{"formula": "hafnium zirconium platinum selenide HfZrPtSe6", "sg": "No. 156", "case": "under biaxial strain of +0.5% in the (0001) plane", "xc": "sX-LDA", "E(ε) − E(0) [meV per atom]": 0.552, "average in-plane stress (tensile positive) [GPa]": 0.831}
{"formula": "sodium lithium bismuth iodide NaLi2BiI6", "sg": "No. 146", "case": "under biaxial strain of +1.5% in the (0001) plane", "xc": "DFT-r2SCAN", "E(ε) − E(0) [meV per atom]": 1.468, "average in-plane stress (tensile positive) [GPa]": 0.423}
{"formula": "ordered ZnGe0.5Si0.5N2", "sg": "No. 121", "case": "-1% axial strain in the [001] direction", "xc": "AM05", "E(ε) − E(0) [meV per atom]": 0.696, "axial stress under uniaxial loading (tensile positive) [GPa]": -2.051}
{"formula": "GaAl2PAs2", "sg": "I-4m2", "case": "+3.6% biaxial strain in the (001) plane", "xc": "PET-OMat-S (machine-learned potential)", "E(ε) − E(0) [meV per atom]": 19.11, "average in-plane stress (tensile positive) [GPa]": 3.618}
{"formula": "InPO4", "sg": "No. 65", "case": "[010], [100] shear strain component = +1.8%", "xc": "SevenNet-l3i5 (machine-learned potential)", "E(ε) − E(0) [meV per atom]": 0.463, "σ_shear [GPa]": 0.806}
{"formula": "lanthanum cobalt nickel phosphide LaCoNiP2", "sg": "No. 119", "case": "under biaxial strain of +2% in the (001) plane", "xc": "PET-OMat-S (machine-learned potential)", "E(ε) − E(0) [meV per atom]": 2.369, "average in-plane stress (tensile positive) [GPa]": 0.780}
{"formula": "wurtzite InN", "case": "-2.4% axial strain in the [11-20] direction", "xc": "GFN1-xTB (tight binding)", "E(ε) − E(0) [meV per atom]": 2.627, "axial stress under uniaxial loading (tensile positive) [GPa]": -1.999}
{"formula": "palladium copper antimonide PdCu4Sb", "sg": "No. 216", "case": "[001], [110] shear strain component = +3.38%", "xc": "PET-OMAD-S (machine-learned potential)", "E(ε) − E(0) [meV per atom]": 1.812, "σ_shear [GPa]": 1.293}